YMn4Ga8 in I4/mmm was studied in r2SCAN meta-GGA, where its heat of formation equals -0.29 eV/atom.
Ba3AgSb2O9 in P-3m1 was studied in r2SCAN meta-GGA, where its heat of formation equals -2.08 eV/atom.
Within r2SCAN meta-GGA, Sr3(PO4)2 (strontium orthophosphate) in P21/c is found to have a heat of formation of -3.06 eV/atom. In the lab, Sr3(PO4)2 (R-3m) shows a formation enthalpy of -987.3 kcal/mol (298 K).
Within r2SCAN meta-GGA, Ir3TaLa2Si4 in P-4m2 is found to have a heat of formation of -0.93 eV/atom.
Within r2SCAN meta-GGA, Al6NiCo5 in Cmmm is found to have a heat of formation of -0.56 eV/atom.
Sn5GaMg6 in P2/m was studied in r2SCAN meta-GGA, where its heat of formation equals -0.08 eV/atom.
Within r2SCAN meta-GGA, Mn3RhPt12 in P4/mmm is found to have a heat of formation of -0.39 eV/atom.
Co3BiO8 in C2/m was studied in r2SCAN+U, where its heat of formation equals -0.87 eV/atom.
Within r2SCAN+rVV10, Ac3PmCs4S8 in R-3m is found to have a heat of formation of -2.17 eV/atom.
MnPuF6 in Fm-3m was studied in r2SCAN+U, where its heat of formation equals -3.49 eV/atom.
Within r2SCAN+rVV10, Hg3Te2IBr in C2/m is found to have a heat of formation of -0.35 eV/atom.
Within r2SCAN meta-GGA, NpSc6O12 in R-3 is found to have a heat of formation of -3.69 eV/atom.
Within r2SCAN meta-GGA, Pt3Pd in Cmmm is found to have a heat of formation of -0.03 eV/atom.
Within r2SCAN meta-GGA, Fe5WTi6 in Immm is found to have a heat of formation of -0.12 eV/atom.
LiNiPtO4 in Imma was studied in r2SCAN+U, where its heat of formation equals -1.23 eV/atom.
La2Au2SnGe in P3m1 was studied in r2SCAN meta-GGA, where its heat of formation equals -0.94 eV/atom.
Within r2SCAN meta-GGA, Sc6PS3 in P21/m is found to have a heat of formation of -1.59 eV/atom.
Within r2SCAN+rVV10, YbFr2I4 in I4/mmm is found to have a heat of formation of -1.74 eV/atom.
Within r2SCAN meta-GGA, Pd7MgSb2As2 in I4/mmm is found to have a heat of formation of -0.40 eV/atom.
Al4NiZr in Cmcm was studied in r2SCAN meta-GGA, where its heat of formation equals -0.52 eV/atom.
Within r2SCAN+rVV10, PaPb2Cs3S6 in C2/m is found to have a heat of formation of -1.42 eV/atom.
Within r2SCAN+rVV10, (H3O)Cl·5H2O in Pbcm is found to have a heat of formation of -1.05 eV/atom.
Within r2SCAN meta-GGA, HgCu2O3 in Pmmn is found to have a heat of formation of -0.56 eV/atom.
Within r2SCAN+rVV10, BiAg2Sr2P in P3m1 is found to have a heat of formation of -0.73 eV/atom.